{"formula": "α-cristobalite SiO2(101) with 4.9 single silanols per nm²", "case": "band of the symmetric C-H stretch of CH3 bonded to C (6 modes per cell) at the reacting site after the step O-H* + Hf(OiPr)4 → O-Hf(OiPr)3* + iPrOH, 1.6 nm² cell", "xc": "PBEsol", "remark": "not checked against measurements; another conformer than in r2SCAN+rVV10; the product may have lower forms; rough, from few k-points", "IR band intensity per simulation cell (sum over both field directions parallel to the surface) [km/mol]": 92}